First-principles data

Calculations on YSe (space group R3m) with DFT-r2SCAN yield a ΔE_f of -2.00 eV atom⁻¹.

Calculations on Ga3IrO6 (space group P21/m) with DFT-HSE06 yield a calculated minimum direct energy gap of 2.11 eV.

Calculations on Al3Si2AsS2 (space group P3m1) with DFT-HSE06 yield a calculated band gap of 1.27 eV.

With DFT-r2SCAN, we obtain for Bi5As11O23 (space group P1) a ΔE_f of -1.26 eV atom⁻¹.